Computed values

## diamond cubic Si, hydrogen-bismuth pair (H_i–Bi_Si), charge 0, C3v symmetry, local vibrational mode: the highest of 2, mainly a stretch of Si-H
HSE06 at r2SCAN's lattice results
vibrational wavenumber in the harmonic approximation using a cell with 64 sites and a single k point: 1820 cm^-1

## a-SiO2 with 4.1 surface OH sites per nm², band of the torsion of OH bonded to Si (one mode per cell) at the reacting site before the step O-H* + SiH3(NiPr2) → O-SiH3* + HNiPr2, 1.5 nm² cell
r2SCAN+rVV10 results
remark: such values missed their lab check in r2SCAN+rVV10; one small patch, and a learned potential made the glass; less sure, as it couples to atoms that were held
ω_harm: 530 cm^-1
harmonic wavenumber ν̃ of the deuterated analogue (D instead of H): 388 cm^-1